Relaxed structures from a DFT study of these cases:
- the reaction Hf* + F* + C2H6(g) → Hf(C2H5)* + HF(g) at a top Hf atom (originally bonded to 6 F) on HfF4(-111)
- the reaction Hf(C2H5)* + 3 F* → Hf vacancy + HfF3(C2H5)(g) at a top Hf atom (originally bonded to 6 F) on HfF4(-111)
- the reaction Hf* + 4 F* → Hf vacancy + HfF4(g) at a top Hf atom (originally bonded to 6 F) on HfF4(-111)
- the reaction Hf* + 4 F* + C2H6(g) → Hf vacancy + HfF3(C2H5)(g) + HF(g) at a top Hf atom (originally bonded to 6 F) on HfF4(-111)
- the etch reaction HfF4(s) + C2H6(g) → HfF3(C2H5)(g) + HF(g) of bulk HfF4 (C2/c)
- the reaction Hf* + F* + Zn(C2H5)2(g) → Hf(C2H5)* + ZnF(C2H5)(g) at a top Hf atom (originally bonded to 6 F) on HfF4(-111)
- the reaction Hf* + 4 F* + Zn(C2H5)2(g) → Hf vacancy + HfF3(C2H5)(g) + ZnF(C2H5)(g) at a top Hf atom (originally bonded to 6 F) on HfF4(-111)
- a top Hf atom (originally bonded to 6 F) carrying 1 C2H5 (the surface has 1 F fewer) on HfF4(-111)

They can include metastable forms and reference structures, such as a clean host or a free molecule. Learned potentials proposed many of the starting structures, and made any amorphous part.

A slab (C2F155H5Hf39), relaxed in r2SCAN+rVV10 with the first 69 atoms held:
201
Lattice="12.5099 0 0 -5.5877 14.193 0 0 0 35" pbc="T T F"
F 2.806 2.562 6
F 9.289 7.303 6.003
F 3.25 12.025 6.001
F 7.399 2.317 6.46
F 1.357 7.042 6.458
F 7.832 11.774 6.458
F 9.179 4.508 6.99
F 3.135 9.234 7.002
F -2.896 13.965 7
Hf 2.873 1.562 7.592
Hf 9.352 6.297 7.591
Hf 3.318 11.026 7.593
F 4.962 1.694 7.654
F -1.068 6.424 7.657
F 5.406 11.157 7.656
F 10.967 2.08 7.878
F 4.935 6.812 7.878
F -1.099 11.543 7.879
F 0.926 1.595 8.066
F 7.404 6.326 8.066
F 1.37 11.058 8.068
Hf 6.797 2.468 8.224
Hf 0.766 7.2 8.225
Hf 7.242 11.93 8.226
F 5.95 4.295 8.403
F -0.084 9.026 8.404
F 6.392 13.757 8.407
F 2.838 3.26 8.813
F 9.318 7.992 8.816
F 3.283 12.723 8.813
F 7.476 0.687 8.967
F 1.449 5.42 8.967
F 7.925 10.15 8.967
F 8.323 3.148 9.326
F 2.291 7.88 9.329
F -3.742 12.61 9.329
F 3.163 0.768 9.55
Hf 11.789 1.54 9.489
F 9.638 5.498 9.549
Hf 5.758 6.271 9.489
Hf -0.275 11.001 9.49
F 3.607 10.232 9.551
F 9.937 0.584 9.859
F 3.909 5.311 9.859
F -2.126 10.045 9.86
F 5.786 2.323 10.029
F 0.604 3.093 10.028
F -0.245 7.053 10.029
F 7.082 7.824 10.027
F 6.231 11.78 10.029
F 1.05 12.554 10.03
F 10.603 3.17 10.136
F 4.571 7.9 10.135
F -1.461 12.632 10.136
F 0.861 0.434 10.394
F 7.336 5.162 10.395
F 1.303 9.893 10.395
Hf 2.266 4.192 10.596
Hf 8.743 8.924 10.597
Hf 2.71 13.655 10.597
F 3.833 2.986 11.087
Hf 9.09 4.203 11.057
F -2.197 7.72 11.088
Hf 3.058 8.934 11.057
F 4.281 12.452 11.087
Hf -2.975 13.665 11.057
F 6.87 0.623 11.476
F 0.838 5.354 11.476
F 7.316 10.086 11.477
F 11.541 1.484 11.617
F 5.511 6.22 11.617
F -0.521 10.953 11.617
F 4.399 0.502 11.702
F -1.633 5.233 11.699
F 4.845 9.964 11.7
F 7.5 3.022 11.784
F 1.469 7.752 11.784
F -4.568 12.488 11.783
Hf 5.533 2.192 12.041
Hf -0.499 6.923 12.039
Hf 5.977 11.654 12.041
F 9.228 0.4 12.243
F 3.198 5.131 12.239
F -2.835 9.863 12.237
F 1.703 3.048 12.297
F 8.181 7.779 12.298
F 2.15 12.509 12.296
F 2.078 0.62 12.648
F 9.872 3.01 12.584
F 8.556 5.348 12.648
F 3.841 7.744 12.585
F 2.522 10.08 12.648
F -2.194 12.475 12.586
F 5.469 4.085 12.847
F -0.563 8.817 12.841
F 5.909 13.547 12.857
F 3.925 2.252 13.426
F -2.107 6.978 13.425
F 4.37 11.706 13.425
Hf 10.633 1.26 13.457
Hf 4.603 5.992 13.452
Hf -1.432 10.723 13.452
F 0.116 1.55 13.841
F 6.3 1.585 13.822
F 0.269 6.318 13.819
F 6.596 6.28 13.84
F 0.561 11.014 13.843
F 6.753 11.054 13.818
Hf 2.055 2.113 14.173
Hf 8.533 6.84 14.173
Hf 2.5 11.577 14.173
F 8.717 1.537 14.321
F 2.685 6.269 14.313
F -3.345 10.995 14.315
F 1.407 4.047 14.512
F 7.911 8.775 14.525
F 1.849 13.508 14.513
F 10.741 2.781 14.938
F 4.713 7.502 14.938
F -1.324 12.237 14.943
F 2.694 0.238 14.985
F 9.162 4.965 14.989
F 3.132 9.702 14.988
F -1.315 9.558 15.15
F 10.746 0.114 15.176
F 4.721 4.838 15.164
Hf 7.216 1.14 15.645
Hf 1.187 5.873 15.639
Hf 7.66 10.604 15.643
F 3.462 2.506 15.742
F -2.571 7.234 15.739
F 5.789 9.62 15.745
F 3.904 11.971 15.737
F 5.325 0.175 15.78
F -0.71 4.91 15.773
F 1.022 2.107 16.002
F 7.504 6.825 16.006
F 1.473 11.562 16.007
F 6.019 2.727 16.112
F -0.014 7.456 16.106
F 6.447 12.179 16.113
F 2.674 4.749 16.444
F 8.691 0.006 16.458
F 8.612 2.581 16.548
Hf 10.101 3.962 16.514
F 2.577 7.314 16.541
Hf 4.073 8.697 16.509
F -3.339 9.508 16.467
F -3.478 12.072 16.517
Hf -1.966 13.422 16.515
Hf 4.382 3.822 17.12
Hf -1.647 8.538 17.11
Hf 4.823 13.272 17.132
F 6.107 4.94 17.349
F 0.059 9.678 17.324
F 12.143 0.2 17.355
F 2.1 0.272 17.442
F 11.385 2.603 17.434
F 5.355 7.349 17.447
F -0.682 12.064 17.436
F 8.572 4.969 17.461
F 2.517 9.684 17.461
F 6.87 0.883 17.643
F 0.845 5.6 17.632
F 7.33 10.348 17.641
F 4.357 0.172 18.145
Hf 0.776 1.819 18.052
F 2.596 2.726 18.084
F -1.666 4.907 18.142
Hf 7.258 6.548 18.059
F 9.085 7.435 18.072
F 4.807 9.705 18.067
Hf 1.227 11.261 18.055
F 3.055 12.159 18.088
F 9.971 0.239 18.57
F 5.174 2.574 18.63
F 3.944 4.97 18.567
F -0.834 7.3 18.613
F -2.068 9.628 18.613
F 5.643 12.057 18.652
H -2.916 11.64 19.108
F 0.407 3.587 19.219
F 6.91 8.33 19.207
F 0.861 13.04 19.211
H -4.066 12.973 19.336
Hf 5.883 0.815 19.476
Hf -0.136 5.557 19.475
Hf 6.374 10.304 19.498
F 0.721 0.969 19.724
F 7.226 5.687 19.722
F 1.154 10.388 19.713
C -3.514 12.182 19.843
F 7.36 1.539 20.38
F 1.359 6.271 20.359
H -2.828 12.67 20.54
C 8.037 11.221 20.554
F 4.645 0.576 20.876
F -1.372 5.374 20.881
F 5.167 10.042 20.916
H -3.908 10.394 21.015
H 7.56 11.736 21.404

A slab (C2F155H5Hf39), relaxed in r2SCAN+rVV10 with the first 69 atoms held:
201
Lattice="12.5099 0 0 -5.5877 14.193 0 0 0 35" pbc="T T F"
F 2.806 2.562 6
F 9.289 7.303 6.003
F 3.25 12.025 6.001
F 7.399 2.317 6.46
F 1.357 7.042 6.458
F 7.832 11.774 6.458
F 9.179 4.508 6.99
F 3.135 9.234 7.002
F -2.896 13.965 7
Hf 2.873 1.562 7.592
Hf 9.352 6.297 7.591
Hf 3.318 11.026 7.593
F 4.962 1.694 7.654
F -1.068 6.424 7.657
F 5.406 11.157 7.656
F 10.967 2.08 7.878
F 4.935 6.812 7.878
F -1.099 11.543 7.879
F 0.926 1.595 8.066
F 7.404 6.326 8.066
F 1.37 11.058 8.068
Hf 6.797 2.468 8.224
Hf 0.766 7.2 8.225
Hf 7.242 11.93 8.226
F 5.95 4.295 8.403
F -0.084 9.026 8.404
F 6.392 13.757 8.407
F 2.838 3.26 8.813
F 9.318 7.992 8.816
F 3.283 12.723 8.813
F 7.476 0.687 8.967
F 1.449 5.42 8.967
F 7.925 10.15 8.967
F 8.323 3.148 9.326
F 2.291 7.88 9.329
F -3.742 12.61 9.329
F 3.163 0.768 9.55
Hf 11.789 1.54 9.489
F 9.638 5.498 9.549
Hf 5.758 6.271 9.489
Hf -0.275 11.001 9.49
F 3.607 10.232 9.551
F 9.937 0.584 9.859
F 3.909 5.311 9.859
F -2.126 10.045 9.86
F 5.786 2.323 10.029
F 0.604 3.093 10.028
F -0.245 7.053 10.029
F 7.082 7.824 10.027
F 6.231 11.78 10.029
F 1.05 12.554 10.03
F 10.603 3.17 10.136
F 4.571 7.9 10.135
F -1.461 12.632 10.136
F 0.861 0.434 10.394
F 7.336 5.162 10.395
F 1.303 9.893 10.395
Hf 2.266 4.192 10.596
Hf 8.743 8.924 10.597
Hf 2.71 13.655 10.597
F 3.833 2.986 11.087
Hf 9.09 4.203 11.057
F -2.197 7.72 11.088
Hf 3.058 8.934 11.057
F 4.281 12.452 11.087
Hf -2.975 13.665 11.057
F 6.87 0.623 11.476
F 0.838 5.354 11.476
F 7.316 10.086 11.477
F 11.543 1.487 11.617
F 5.512 6.22 11.617
F -0.522 10.949 11.617
F 4.4 0.501 11.701
F -1.633 5.233 11.699
F 4.845 9.964 11.7
F 7.5 3.022 11.784
F 1.467 7.754 11.785
F -4.567 12.488 11.781
Hf 5.533 2.191 12.04
Hf -0.5 6.923 12.04
Hf 5.977 11.655 12.04
F 9.228 0.402 12.242
F 3.197 5.131 12.237
F -2.836 9.862 12.24
F 1.704 3.048 12.299
F 8.182 7.776 12.297
F 2.151 12.512 12.297
F 9.873 3.012 12.585
F 8.556 5.346 12.65
F 3.839 7.742 12.584
F 2.522 10.085 12.643
F -2.194 12.474 12.585
F 2.078 0.617 12.651
F 5.467 4.085 12.847
F -0.566 8.816 12.85
F 5.91 13.549 12.85
F 3.925 2.248 13.426
F -2.108 6.977 13.426
F 4.371 11.707 13.426
Hf 10.635 1.262 13.455
Hf 4.603 5.99 13.451
Hf -1.431 10.723 13.454
F 0.117 1.55 13.844
F 6.302 1.587 13.821
F 0.269 6.317 13.819
F 6.596 6.276 13.843
F 0.562 11.019 13.841
F 6.759 11.062 13.812
Hf 2.056 2.112 14.176
Hf 8.533 6.84 14.175
Hf 2.5 11.577 14.173
F 8.718 1.541 14.321
F 2.685 6.262 14.313
F -3.34 10.995 14.322
F 1.404 4.042 14.519
F 7.887 8.771 14.517
F 1.852 13.508 14.515
F 10.743 2.779 14.941
F 4.71 7.498 14.935
F -1.321 12.242 14.94
F 2.691 0.235 14.993
F 9.167 4.964 14.991
F 3.11 9.695 14.981
F 10.746 0.108 15.167
F 4.717 4.836 15.164
F -1.298 9.572 15.167
Hf 7.218 1.141 15.644
Hf 1.185 5.876 15.64
Hf 7.654 10.596 15.639
F 3.466 2.507 15.74
F -2.569 7.238 15.74
F 5.749 9.642 15.705
F 3.908 11.963 15.74
F 5.329 0.176 15.778
F -0.708 4.911 15.777
F 1.033 2.09 16.009
F 7.507 6.825 16.009
F 1.476 11.561 16.011
F 6.022 2.729 16.111
F -0.015 7.459 16.11
F 6.462 12.185 16.111
F -3.344 9.492 16.44
F 8.699 0.009 16.455
Hf 10.105 3.961 16.517
F 2.668 4.747 16.45
F 2.578 7.316 16.536
Hf 4.072 8.7 16.495
Hf -1.962 13.417 16.515
F 8.615 2.584 16.55
F -3.459 12.048 16.552
Hf 4.382 3.823 17.119
Hf -1.653 8.553 17.119
Hf 4.83 13.273 17.123
F 12.141 0.207 17.341
F 6.105 4.949 17.343
F 11.394 2.607 17.438
F 5.358 7.356 17.44
F 0.074 9.666 17.357
F -0.675 12.063 17.438
F 2.101 0.238 17.467
F 8.578 4.977 17.46
F 2.532 9.69 17.46
F 6.88 0.887 17.641
F 0.844 5.611 17.636
F 7.287 10.271 17.6
F 4.371 0.177 18.139
Hf 0.784 1.806 18.061
F 2.605 2.711 18.084
F -1.664 4.909 18.146
Hf 7.258 6.551 18.062
F 9.081 7.451 18.081
F 4.818 9.697 18.066
Hf 1.232 11.265 18.059
F 3.06 12.16 18.09
F 9.978 0.229 18.572
F 5.184 2.582 18.628
F 3.942 4.968 18.569
F -0.85 7.31 18.628
F -2.092 9.697 18.574
F 5.662 12.053 18.634
F 0.418 3.585 19.221
F 6.893 8.314 19.236
F 0.865 13.046 19.212
Hf 5.892 0.826 19.475
Hf -0.136 5.559 19.475
Hf 6.302 10.278 19.504
F 0.739 0.931 19.718
F 7.218 5.663 19.712
F 1.208 10.404 19.727
F 7.379 1.534 20.376
F 1.355 6.29 20.355
F 7.626 10.991 20.627
H 4.196 8.94 20.652
H 3.922 10.652 20.743
F 4.653 0.609 20.874
F -1.363 5.355 20.887
C 4.693 9.883 20.918
C 5.103 9.873 22.399
H 5.852 9.104 22.604
H 5.532 10.828 22.705
H 4.25 9.671 23.052

A slab (C2F155H5Hf39), relaxed in r2SCAN+rVV10 with the first 69 atoms held:
201
Lattice="12.5099 0 0 -5.5877 14.193 0 0 0 35" pbc="T T F"
F 2.806 2.562 6
F 9.289 7.303 6.003
F 3.25 12.025 6.001
F 7.399 2.317 6.46
F 1.357 7.042 6.458
F 7.832 11.774 6.458
F 9.179 4.508 6.99
F 3.135 9.234 7.002
F -2.896 13.965 7
Hf 2.873 1.562 7.592
Hf 9.352 6.297 7.591
Hf 3.318 11.026 7.593
F 4.962 1.694 7.654
F -1.068 6.424 7.657
F 5.406 11.157 7.656
F 10.967 2.08 7.878
F 4.935 6.812 7.878
F -1.099 11.543 7.879
F 0.926 1.595 8.066
F 7.404 6.326 8.066
F 1.37 11.058 8.068
Hf 6.797 2.468 8.224
Hf 0.766 7.2 8.225
Hf 7.242 11.93 8.226
F 5.95 4.295 8.403
F -0.084 9.026 8.404
F 6.392 13.757 8.407
F 2.838 3.26 8.813
F 9.318 7.992 8.816
F 3.283 12.723 8.813
F 7.476 0.687 8.967
F 1.449 5.42 8.967
F 7.925 10.15 8.967
F 8.323 3.148 9.326
F 2.291 7.88 9.329
F -3.742 12.61 9.329
F 3.163 0.768 9.55
Hf 11.789 1.54 9.489
F 9.638 5.498 9.549
Hf 5.758 6.271 9.489
Hf -0.275 11.001 9.49
F 3.607 10.232 9.551
F 9.937 0.584 9.859
F 3.909 5.311 9.859
F -2.126 10.045 9.86
F 5.786 2.323 10.029
F 0.604 3.093 10.028
F -0.245 7.053 10.029
F 7.082 7.824 10.027
F 6.231 11.78 10.029
F 1.05 12.554 10.03
F 10.603 3.17 10.136
F 4.571 7.9 10.135
F -1.461 12.632 10.136
F 0.861 0.434 10.394
F 7.336 5.162 10.395
F 1.303 9.893 10.395
Hf 2.266 4.192 10.596
Hf 8.743 8.924 10.597
Hf 2.71 13.655 10.597
F 3.833 2.986 11.087
Hf 9.09 4.203 11.057
F -2.197 7.72 11.088
Hf 3.058 8.934 11.057
F 4.281 12.452 11.087
Hf -2.975 13.665 11.057
F 6.87 0.623 11.476
F 0.838 5.354 11.476
F 7.316 10.086 11.477
F 11.542 1.486 11.617
F 5.513 6.221 11.617
F -0.524 10.947 11.618
F 4.4 0.501 11.702
F -1.633 5.233 11.698
F 4.846 9.963 11.7
F 7.5 3.021 11.783
F 1.466 7.755 11.785
F -4.567 12.489 11.78
Hf 5.532 2.191 12.04
Hf -0.5 6.922 12.04
Hf 5.978 11.655 12.04
F 9.228 0.402 12.242
F 3.197 5.131 12.236
F -2.837 9.861 12.243
F 1.704 3.048 12.299
F 8.181 7.77 12.291
F 2.15 12.512 12.296
F 9.873 3.011 12.585
F 3.839 7.743 12.585
F 2.522 10.085 12.643
F -2.195 12.472 12.585
F 2.079 0.618 12.651
F 8.556 5.344 12.65
F 5.468 4.085 12.844
F -0.567 8.815 12.855
F 5.909 13.549 12.851
F 3.925 2.249 13.427
F -2.108 6.975 13.422
F 4.371 11.706 13.425
Hf 10.634 1.261 13.455
Hf 4.602 5.989 13.45
Hf -1.432 10.722 13.456
F 0.117 1.551 13.844
F 6.301 1.589 13.822
F 0.268 6.318 13.82
F 6.596 6.274 13.846
F 0.562 11.016 13.842
F 6.762 11.072 13.815
Hf 2.056 2.112 14.176
Hf 8.534 6.841 14.172
Hf 2.499 11.579 14.172
F 8.717 1.539 14.321
F 2.683 6.263 14.312
F -3.34 10.997 14.326
F 1.403 4.042 14.52
F 7.901 8.775 14.501
F 1.847 13.508 14.512
F 10.742 2.781 14.94
F 4.708 7.492 14.937
F -1.32 12.243 14.94
F 2.691 0.235 14.993
F 9.162 4.965 14.993
F 3.119 9.697 14.979
F 10.745 0.109 15.17
F 4.712 4.832 15.159
F -1.303 9.576 15.174
Hf 7.217 1.143 15.643
Hf 1.185 5.877 15.641
Hf 7.654 10.594 15.641
F 3.465 2.507 15.743
F -2.565 7.235 15.735
F 5.773 9.621 15.693
F 3.905 11.967 15.737
F 5.329 0.176 15.779
F -0.708 4.911 15.776
F 1.032 2.088 16.01
F 7.509 6.839 16.008
F 1.475 11.56 16.009
F 6.021 2.731 16.114
F -0.015 7.46 16.112
F 6.453 12.176 16.125
F 2.667 4.747 16.449
F -3.357 9.476 16.442
F 8.691 0.005 16.453
F 8.615 2.582 16.549
Hf 10.103 3.962 16.516
F 2.577 7.318 16.536
Hf 4.074 8.7 16.493
Hf -1.963 13.418 16.515
F -3.457 12.045 16.553
Hf 4.381 3.827 17.12
Hf -1.656 8.548 17.122
Hf 4.824 13.274 17.128
F 12.138 0.205 17.346
F 6.099 4.96 17.333
F 11.392 2.608 17.437
F 5.36 7.374 17.448
F 0.07 9.666 17.367
F -0.675 12.065 17.439
F 2.098 0.237 17.465
F 8.571 4.971 17.462
F 2.528 9.689 17.456
F 6.879 0.893 17.643
F 0.844 5.612 17.639
F 7.301 10.292 17.616
F 4.832 9.763 18.008
F 4.368 0.181 18.136
Hf 0.782 1.806 18.061
F 2.601 2.714 18.087
F -1.666 4.915 18.14
Hf 7.262 6.555 18.058
F 9.101 7.432 18.079
Hf 1.232 11.265 18.056
F 3.059 12.162 18.088
F 9.967 0.245 18.563
F 5.178 2.586 18.634
F 3.941 4.983 18.562
F -0.84 7.315 18.633
F -2.103 9.697 18.571
F 5.642 12.074 18.664
F 0.411 3.583 19.221
F 6.927 8.327 19.202
F 0.869 13.049 19.206
Hf 5.89 0.825 19.474
Hf -0.14 5.556 19.476
Hf 6.297 10.281 19.489
F 0.742 0.932 19.719
F 7.196 5.672 19.711
H 3.268 8.531 19.668
F 1.223 10.414 19.731
F 7.369 1.548 20.378
F 1.349 6.266 20.377
H 4.508 7.51 20.404
C 3.886 8.396 20.559
F 7.547 11.01 20.686
F 4.663 0.568 20.877
F -1.38 5.353 20.876
C 4.728 9.639 20.856
H 4.07 10.514 20.997
H 3.194 8.159 21.369
H 5.242 9.523 21.823

A slab (C2F155H5Hf39), relaxed in r2SCAN+rVV10 with the first 69 atoms held:
201
Lattice="12.5099 0 0 -5.5877 14.193 0 0 0 35" pbc="T T F"
F 2.806 2.562 6
F 9.289 7.303 6.003
F 3.25 12.025 6.001
F 7.399 2.317 6.46
F 1.357 7.042 6.458
F 7.832 11.774 6.458
F 9.179 4.508 6.99
F 3.135 9.234 7.002
F -2.896 13.965 7
Hf 2.873 1.562 7.592
Hf 9.352 6.297 7.591
Hf 3.318 11.026 7.593
F 4.962 1.694 7.654
F -1.068 6.424 7.657
F 5.406 11.157 7.656
F 10.967 2.08 7.878
F 4.935 6.812 7.878
F -1.099 11.543 7.879
F 0.926 1.595 8.066
F 7.404 6.326 8.066
F 1.37 11.058 8.068
Hf 6.797 2.468 8.224
Hf 0.766 7.2 8.225
Hf 7.242 11.93 8.226
F 5.95 4.295 8.403
F -0.084 9.026 8.404
F 6.392 13.757 8.407
F 2.838 3.26 8.813
F 9.318 7.992 8.816
F 3.283 12.723 8.813
F 7.476 0.687 8.967
F 1.449 5.42 8.967
F 7.925 10.15 8.967
F 8.323 3.148 9.326
F 2.291 7.88 9.329
F -3.742 12.61 9.329
F 3.163 0.768 9.55
Hf 11.789 1.54 9.489
F 9.638 5.498 9.549
Hf 5.758 6.271 9.489
Hf -0.275 11.001 9.49
F 3.607 10.232 9.551
F 9.937 0.584 9.859
F 3.909 5.311 9.859
F -2.126 10.045 9.86
F 5.786 2.323 10.029
F 0.604 3.093 10.028
F -0.245 7.053 10.029
F 7.082 7.824 10.027
F 6.231 11.78 10.029
F 1.05 12.554 10.03
F 10.603 3.17 10.136
F 4.571 7.9 10.135
F -1.461 12.632 10.136
F 0.861 0.434 10.394
F 7.336 5.162 10.395
F 1.303 9.893 10.395
Hf 2.266 4.192 10.596
Hf 8.743 8.924 10.597
Hf 2.71 13.655 10.597
F 3.833 2.986 11.087
Hf 9.09 4.203 11.057
F -2.197 7.72 11.088
Hf 3.058 8.934 11.057
F 4.281 12.452 11.087
Hf -2.975 13.665 11.057
F 6.87 0.623 11.476
F 0.838 5.354 11.476
F 7.316 10.086 11.477
F 11.56 1.524 11.607
F 5.51 6.225 11.618
F -0.543 10.926 11.61
F 4.405 0.501 11.702
F -1.624 5.229 11.687
F 4.83 9.968 11.708
F 7.509 3.015 11.787
F 1.46 7.765 11.785
F -4.553 12.475 11.78
Hf 5.538 2.188 12.05
Hf -0.498 6.923 12.042
Hf 5.985 11.649 12.046
F 9.233 0.431 12.213
F 3.202 5.138 12.244
F -2.845 9.858 12.244
F 1.704 3.06 12.309
F 8.178 7.785 12.292
F 2.146 12.564 12.371
F 2.085 0.63 12.641
F 9.878 3.033 12.602
F 8.556 5.354 12.637
F 3.833 7.751 12.582
F 2.496 10.079 12.646
F -2.197 12.469 12.584
F 5.475 4.079 12.845
F 5.926 13.562 12.767
F -0.577 8.815 12.891
Hf 10.646 1.274 13.42
F 3.937 2.239 13.441
F -2.101 6.953 13.402
F 4.363 11.723 13.429
Hf 4.61 6.009 13.462
Hf -1.453 10.721 13.465
F 0.123 1.548 13.836
F 6.341 1.545 13.825
F 0.295 6.339 13.82
F 6.604 6.277 13.833
F 0.535 11.07 13.804
F 6.746 11.053 13.827
Hf 2.055 2.127 14.179
Hf 8.537 6.86 14.159
Hf 2.489 11.506 14.174
F 8.747 1.505 14.324
F 2.704 6.288 14.328
F -3.353 10.976 14.336
F 1.448 4.06 14.543
F 7.871 8.78 14.521
F 2.027 13.484 14.768
F 4.733 7.526 14.937
F -1.342 12.265 14.924
F 10.745 0.015 15.03
F 2.659 0.25 14.987
F 10.751 2.738 14.969
F 9.202 4.995 14.971
F 3.161 9.671 14.992
F 4.734 4.832 15.157
F -1.344 9.614 15.22
Hf 7.259 1.165 15.671
F -0.672 4.903 15.733
Hf 1.205 5.912 15.652
F -2.568 7.293 15.679
Hf 7.661 10.593 15.688
F 3.921 11.883 15.735
F 5.298 0.196 15.753
F 3.433 2.521 15.751
F 5.774 9.671 15.785
F 0.98 2.097 16.013
F 7.528 6.795 15.988
F 1.457 11.423 15.973
F 6.493 12.301 16.007
F 5.996 2.681 16.097
F -0.047 7.452 16.122
F 8.526 2.708 16.463
Hf 10.133 4.001 16.494
F 2.711 4.807 16.476
F 2.546 7.383 16.546
F -3.447 9.425 16.53
F -3.429 12.04 16.531
Hf -1.978 13.44 16.5
Hf 4.127 8.689 16.589
F 9.022 0.37 16.721
Hf 4.856 13.172 16.942
Hf 4.397 3.829 17.116
Hf -1.671 8.536 17.155
F 6.144 4.88 17.332
F 1.993 0.226 17.428
F 5.285 7.205 17.401
F 0.088 9.65 17.381
F -0.657 12.092 17.394
F 11.854 0.334 17.491
F 11.355 2.678 17.488
F 8.612 4.932 17.487
F 2.629 9.792 17.504
F 6.855 0.686 17.59
F 0.866 5.63 17.642
F 7.259 10.572 17.644
F 2.902 12.413 17.943
Hf 7.301 6.512 18.033
Hf 0.775 1.842 18.074
F 2.6 2.7 18.085
F -1.611 5.028 18.065
F 9.238 7.324 18.051
Hf 1.211 11.271 18.057
F 4.29 0.172 18.169
F 4.919 9.567 18.188
F 5.37 12.262 18.532
F 5.216 2.527 18.57
F 3.985 4.901 18.62
F -2.1 9.732 18.567
F -0.761 7.387 18.685
F 7.037 8.333 18.784
F 0.426 3.616 19.206
F 0.752 12.994 19.293
Hf 5.86 0.782 19.467
Hf -0.12 5.599 19.482
F 0.729 0.974 19.727
F 7.199 5.7 19.72
Hf 6.508 10.279 19.688
F 1.226 10.407 19.714
F 7.61 11.787 19.992
F 7.471 1.453 20.171
F 1.37 6.257 20.409
F 4.933 10.596 20.682
F -1.395 5.324 20.835
F 4.724 0.739 20.957
H 8.498 8.941 20.969
C 7.478 9.177 21.309
H 6.977 8.206 21.434
H 8.054 10.878 22.541
C 7.514 9.934 22.638
H 6.507 10.171 22.986
H 8.002 9.356 23.429
